First-principles data

SiO₂ (silica) [P2₁, No. 4], antimony substituting for silicon (Sb_Si) (site 2 of 2), sublattice concentration 1/12; PET-OMat-S (machine-learned potential); substitution energy 6.01 eV
β-indium monoselenide [P6₃/mmc, No. 194], phosphorus substituting for selenium (P_Se), sublattice concentration 1/16; optB88-vdW (remark: doubtful: it includes the strain energy of another functional's geometry); substitution energy 1.62 eV
Sn2Si [Imma], Al substituting for Sn (next to 4 Sn), 1 in 20; MS2 (remark: doubtful: it includes the strain energy of another functional's geometry); substitution energy 0.09 eV
WTaTe₄ [P6̄m2, No. 187], iron substituting for tantalum (Fe_Ta), sublattice concentration 1/4; DFT (LDA) (remark: doubtful: it includes the strain energy of another functional's geometry); substitution energy 0.67 eV